With optB88-vdW//r²SCAN+rVV10, we obtain for a full inhibitor layer of butylsilane (bound by SiH3(nBu) + H* → SiC4H11* + H2) on amorphous HfO2 with 6.7 OH per 100 Å² of surface (grafting density 4.2 molecules/nm², 1.19 nm² simulation cell) (remark: r2SCAN+rVV10 missed its lab check on layers' densities and losses; one patch of a glass that a learned potential made; this layer may not form) an average ΔE of reaction per molecule of -1.46 eV.

With r²SCAN+rVV10, we obtain for the reaction [C5H9O2]* + Mo(CO)6 → [C5H9O2]Mo(CO)5* + CO at a full inhibitor layer of pivalic acid (bound by tBuCOOH → C5H9O2* + ½ H2; 3.9 per nm²) on pristine TiN(100) (in-plane cell area 1.78 nm²) (remark: not checked against measurements; from a constrained structure, not a true saddle; the reference layer relaxed to a lower form) a transition-state energy relative to the separated reactants of 5.02 eV.

With transition-state theory on optB88-vdW//r²SCAN+rVV10, we obtain for the reaction Hf(NMe2)4 → Hf(NMe2)3* + NMe2* (Hf(NMe2)4 = tetrakis(dimethylamido)hafnium) at a full inhibitor layer of octylphosphonic acid (bound by OctPO3H2 → PC8H18O3* + ½ H2; 5.4 per nm²) on pristine Cu(111) (surface cell area 1.48 nm², p = 10 Pa) (remark: not checked against measurements; a surface atom is drawn up, over an unknown barrier; from a constrained structure, not a true saddle; its electronic state is in doubt; the inhibitors move aside, over an unknown barrier; with estimated vibrations) an E_a(from adsorbed state, 250 °C) in the Arrhenius rate law of 4.33 eV, a log k (base 10, k in s⁻¹) for the surface reaction from the adsorbed state at 250 °C of -31.8 and a base-10 logarithm of the reactive sticking coefficient, 250 °C of -44.8.

Calculations on the reaction O-H* + ZrCp(NMe2)3 → O-Zr(C5H5)(NMe2)2* + HNMe2 (ZrCp(NMe2)3 = (cyclopentadienyl)tris(dimethylamido)zirconium) at a full inhibitor layer of (dimethylamino)trimethylsilane (bound by SiMe3(NMe2) + H* → SiC3H9* + C2H7N; 2.8 per nm²), less one molecule per cell, on amorphous SiO2 with 4.1 OH per nm² (1.45 nm² cell, gas at 10 Pa) with transition-state theory on r²SCAN+rVV10 (remark: not checked against measurements; an unconfirmed saddle; one patch of a glass that a learned potential made; the separated products may be too high; the slab has a lower form; with estimated vibrations) yield a log10 of net reaction events per site per second at 150 °C, disregarding competing reactions of 3.6, a log10 of net reaction events per site per second at 250 °C, disregarding competing reactions of 2.3 and a log10 of net reaction events per site per second at 350 °C, disregarding competing reactions of 1.4.

Calculations on the reaction Co(iPr-amd)2 → C16H33CoN4* + H* (by C-H scission; Co(iPr-amd)2 = bis(N,N'-diisopropylacetamidinato)cobalt) on bare Ru(0001) (1.57 nm² cell) with rev-vdW-DF2//r²SCAN+rVV10 (remark: r2SCAN+rVV10 missed its lab check on barriers) yield a transition-state energy relative to the separated reactants of -3.52 eV.

Calculations on W(CO)6 adsorbed on a full inhibitor layer of aniline (bound by aniline → C6H6N* + ½ H2; 2.7 per nm²) on pristine W(110) (in-plane cell area 1.48 nm²) with r²SCAN+rVV10 (remark: not checked against measurements) yield an E_ads of the molecule (negative = bound) of -0.63 eV.